Calculated properties

β-Si3N4 (P6_3/m), defect pair of a Si-on-N antisite and a Si-on-N antisite, charge +1, spin 1/2, on the N site with 3 Si at a mean 1.73 Å and the N site with 3 Si at a mean 1.73 Å, about C3 symmetry, nucleus: N with 3 Si at 1.71 to 1.73 Å, 5.42 Å from the atom with the most spin, mean of 3 alike / HSE (remark: this charge is never the stable one) / ¹⁴N principal hyperfine coupling constant (smallest in magnitude) 0.40 MHz / nitrogen-14 hyperfine interaction tensor eigenvalue with the middle absolute value 0.41 MHz / largest-magnitude principal value of the ¹⁴N hyperfine tensor 0.85 MHz / core spin-polarisation contribution to the ¹⁴N Fermi contact term -0.12 MHz
zinc-blende BN, defect pair of a substitutional C impurity at the N site and a missing B atom, charge -1, spin 1/2, about Cs symmetry, nucleus: N with 4 B at 1.55 to 1.59 Å, 2.48 Å from the atom with the most spin, mean of 2 alike / HSE / ¹⁴N principal hyperfine coupling constant (smallest in magnitude) 3.11 MHz / nitrogen-14 hyperfine interaction tensor eigenvalue with the middle absolute value 3.16 MHz / largest-magnitude principal value of the ¹⁴N hyperfine tensor 8.20 MHz / core spin-polarisation contribution to the ¹⁴N Fermi contact term -1.53 MHz